DFT results

InGaZnO4 (indium gallium zinc oxide) [P2/m], defect pair of a vacancy on the O sublattice and a Li-on-Zn substitution, cation-ordered supercell, global-minimum configuration found per charge state
functional: hybrid DFT (HSE06)
remark: not checked against measurements
transition level above the valence band top at a hydrostatic volume change of -1.5% (+1/-1): 2.866 eV
transition level above the valence band top at a hydrostatic volume change of +1.5% (+1/-1): 2.915 eV
transition level above the valence band top at -2% biaxial strain in the (001) plane (+1/-1): 2.877 eV
transition level above the valence band top at -1% strain under uniaxial stress along [100] (+1/-1): 2.873 eV
transition level above the valence band top at +1% strain under uniaxial stress along [100] (+1/-1): 2.904 eV

Si (elemental silicon), substitutional Re impurity, most stable geometry for each charge state
functional: hybrid DFT (HSE06)
transition level above the valence band top at a hydrostatic volume change of -1.5% (+1/0): 0.013 eV
transition level above the valence band top at a hydrostatic volume change of +1.5% (+1/0): 0.041 eV

monoclinic hafnium(IV) oxide [P2_1/c], vanadium-on-Hf substitution, most stable geometry for each charge state
functional: hybrid DFT (HSE06)
remark: the supercell may bias an open shell's anisotropy; not checked against measurements
transition level above the valence band top at a hydrostatic volume change of -1.5% (0/-1): 2.515 eV
transition level above the valence band top at a hydrostatic volume change of +1.5% (0/-1): 2.416 eV
transition level above the valence band top at -2% biaxial strain in the (001) plane (0/-1): 2.712 eV
transition level above the valence band top at +2% biaxial strain in the (001) plane (0/-1): 2.280 eV
transition level above the valence band top at -1% strain under uniaxial stress along [100] (0/-1): 2.516 eV
transition level above the valence band top at +1% strain under uniaxial stress along [100] (0/-1): 2.383 eV

3C-carborundum [F-43m], H in an interstitial position, most stable geometry for each charge state
functional: hybrid DFT (HSE06)
remark: not checked against measurements
transition level above the valence band top at a hydrostatic volume change of -1.5% (+1/-1): 1.754 eV
transition level above the valence band top at a hydrostatic volume change of +1.5% (+1/-1): 1.740 eV
transition level above the valence band top at -2% biaxial strain in the (001) plane in the most favourable orientation (+1/-1): 1.689 eV
transition level above the valence band top at +2% biaxial strain in the (001) plane in the most favourable orientation (+1/-1): 1.609 eV
transition level above the valence band top at -1% strain under uniaxial stress along [110] in the most favourable orientation (+1/-1): 1.692 eV
transition level above the valence band top at +1% strain under uniaxial stress along [110] in the most favourable orientation (+1/-1): 1.716 eV

theta-aluminum(III) oxide, defect pair of H in an interstitial position and H in an interstitial position, most stable geometry for each charge state
functional: hybrid DFT (HSE06)
remark: the pair may not be bound; not checked against measurements
transition level above the valence band top at a hydrostatic volume change of -1.5% (+2/0): 3.473 eV
transition level above the valence band top at a hydrostatic volume change of +1.5% (+2/0): 3.462 eV
transition level above the valence band top at -2% biaxial strain in the (001) plane (+2/0): 3.448 eV
transition level above the valence band top at +2% biaxial strain in the (001) plane (+2/0): 3.485 eV
transition level above the valence band top at -1% strain under uniaxial stress along [100] (+2/0): 3.471 eV
transition level above the valence band top at +1% strain under uniaxial stress along [100] (+2/0): 3.464 eV

C (carbon) [Fd-3m], H in an interstitial position, most stable geometry for each charge state
functional: hybrid DFT (HSE06)
transition level above the valence band top at a hydrostatic volume change of -1.5% (+1/0): 1.651 eV
transition level above the valence band top at a hydrostatic volume change of +1.5% (+1/0): 1.527 eV
transition level above the valence band top at -2% biaxial strain in the (001) plane in the most favourable orientation (+1/0): 1.606 eV
transition level above the valence band top at +2% biaxial strain in the (001) plane in the most favourable orientation (+1/0): 1.203 eV
transition level above the valence band top at -1% strain under uniaxial stress along [110] in the most favourable orientation (+1/0): 1.507 eV
transition level above the valence band top at +1% strain under uniaxial stress along [110] in the most favourable orientation (+1/0): 1.432 eV

AlN (aluminium nitride), defect pair of H in an interstitial position and a vacancy on the N sublattice, most stable geometry for each charge state
functional: hybrid DFT (HSE06)
remark: not checked against measurements
transition level above the valence band top at a hydrostatic volume change of -1.5% (0/-1): 4.793 eV
transition level above the valence band top at a hydrostatic volume change of +1.5% (0/-1): 4.751 eV
transition level above the valence band top at -2% biaxial strain in the (001) plane (0/-1): 4.847 eV
transition level above the valence band top at +2% biaxial strain in the (001) plane (0/-1): 4.606 eV
transition level above the valence band top at -1% strain under uniaxial stress along [100] in the most favourable orientation (0/-1): 4.779 eV
transition level above the valence band top at +1% strain under uniaxial stress along [100] in the most favourable orientation (0/-1): 4.729 eV